Simulation summary

We ran harmonic transition-state theory on RPBE//rev-vdW-DF2 on the reaction Ru(CH3)Cp(CO)2* → Ru(CH3)Cp(CO)* + CO* on Ru(0001) precovered with 1.9 (Cp) per nm² (1.59 nm² cell) (remark: may be too fast, as any rise to the separated fragments isn't counted; the reactant is unbound in this method, so this means little) and found that its log₁₀ of the forward rate constant k_f (s⁻¹) at 200 °C is 13.0, its log₁₀ of the forward rate constant k_f (s⁻¹) at 300 °C is 13.1 and its log₁₀ of the forward rate constant k_f (s⁻¹) at 400 °C is 13.1. We ran harmonic transition-state theory on optB88-vdW//rev-vdW-DF2 on the reaction CH3OH* → CH3* + OH* on Ir(211) precovered with 1.6 (MeCp) per nm² (cell cross-section 1.82 nm^2) (remark: the same calculation in rev-vdW-DF2 missed its lab check on clean surfaces' barriers; a lower path, on which other bonds change too, may exist) and found that its log₁₀ of the forward rate constant k_f (s⁻¹) at 200 °C is -1.9, its log₁₀ of the forward rate constant k_f (s⁻¹) at 300 °C is 0.6, its log₁₀ of the forward rate constant k_f (s⁻¹) at 400 °C is 2.5, its log10 of the reverse rate constant in s⁻¹ at 300 °C, per site at unit coverages is -9.4 and its log10 γ (reaction probability per gas-phase collision with the surface, no blocking by the layer, 300 °C) is -8.9. When the reaction Mo((CH3)3CN)2Cl2* → Mo((CH3)3CN)2Cl* + Cl* on Mo(110) precovered with 2.3 (CH3)3CN per nm² (cell cross-section 1.75 nm^2) is calculated with harmonic transition-state theory on RPBE//rev-vdW-DF2 (remark: it may split as it lands; the saddle has no imaginary mode on a rigid slab; may be too fast, as any rise to the separated fragments isn't counted; the reactant is unbound in this method, so this means little), the log₁₀ of the forward rate constant k_f (s⁻¹) at 200 °C is 13.0, the log₁₀ of the forward rate constant k_f (s⁻¹) at 300 °C is 13.1 and the log₁₀ of the forward rate constant k_f (s⁻¹) at 400 °C is 13.1. When Al(CH3)Cl* → AlCl* + CH3* on Rh(100) is calculated with harmonic transition-state theory on optB88-vdW//rev-vdW-DF2 (remark: the same calculation in rev-vdW-DF2 missed its lab check on barriers; the saddle is mainly another motion than the bond's breaking), the log₁₀ of the forward rate constant k_f (s⁻¹) at 200 °C is 9.1, the log₁₀ of the forward rate constant k_f (s⁻¹) at 300 °C is 9.6, the log₁₀ of the forward rate constant k_f (s⁻¹) at 400 °C is 9.9 and the log10 of the reverse rate constant in s⁻¹ at 300 °C, per site at unit coverages is 6.4. We ran harmonic transition-state theory on r2SCAN+rVV10//rev-vdW-DF2 on formation of adsorbed CH3CH(CH3)CH3 from Al(CH3CH(CH2)CH3)* and H*, leaving Al*, on the Al-terminated NiAl(100) facet (remark: the same calculation in rev-vdW-DF2 missed its lab check on barriers) and found that its log10 of the forward rate constant in site⁻¹ s⁻¹ at 200 °C and unit coverages is -6.7, its log10 of the forward rate constant in site⁻¹ s⁻¹ at 300 °C and unit coverages is -3.2, its log10 of the forward rate constant in site⁻¹ s⁻¹ at 400 °C and unit coverages is -0.8 and its log10 of the reverse rate constant in s⁻¹ at 300 °C, per site at unit coverages is -0.6. When H atom transfer from adsorbed CH3C(CH3)NCHCH2 to the Al-terminated Ni2Al3(10-11) surface, leaving CH3C(CH3)NCHCH* is calculated with harmonic transition-state theory on RPBE//rev-vdW-DF2, the log₁₀ of the forward rate constant k_f (s⁻¹) at 200 °C is 0.7, the log₁₀ of the forward rate constant k_f (s⁻¹) at 300 °C is 2.9, the log₁₀ of the forward rate constant k_f (s⁻¹) at 400 °C is 4.5, the log10 of the reverse rate constant in s⁻¹ at 300 °C, per site at unit coverages is 4.2 and the base-10 logarithm of the reactive sticking coefficient at 300 °C is -3.3. We ran harmonic transition-state theory on rev-vdW-DF2 on the reaction Cu(hfac)(cod)* → Cu(CF3C(O)CC(CF3)O)(cod)* + H* on Al-terminated θ-CuAl2(001) precovered with 1.6 CH3CH(CH2)CH3 per nm² (1.83 nm² cell, cod: 1,5-cyclooctadiene, hfac: hexafluoroacetylacetonate) (remark: this method missed its lab check on clean surfaces' barriers; the surface itself rearranges; an adsorbed state may be short-lived; it may split as it lands; the layer has a lower arrangement that the search missed; the layer rearranges into a lower form than its reference; may be too fast, as any rise to the separated fragments isn't counted) and found that its log₁₀ of the forward rate constant k_f (s⁻¹) at 200 °C is -7.0, its log₁₀ of the forward rate constant k_f (s⁻¹) at 300 °C is -3.4 and its log₁₀ of the forward rate constant k_f (s⁻¹) at 400 °C is -0.8. We ran harmonic transition-state theory on RPBE//rev-vdW-DF2 on the reaction Si2H6* → 2 SiH3* on Si-terminated CoSi2(111) precovered with 0.7 iPr-dad per nm² (1.49 nm² cell, iPr-dad: 1,4-diisopropyl-1,4-diazabutadiene) (remark: the reactant is unbound in this method, so this means little) and found that its log₁₀ of the forward rate constant k_f (s⁻¹) at 200 °C is 1.1, its log₁₀ of the forward rate constant k_f (s⁻¹) at 300 °C is 2.9 and its log₁₀ of the forward rate constant k_f (s⁻¹) at 400 °C is 4.2.